Crystal  Space group  Case  Theory  Calculated VBM–CBM gap [eV]
trigonal Ge2Si5C5  No. 156  at 1 GPa  LDA  0.00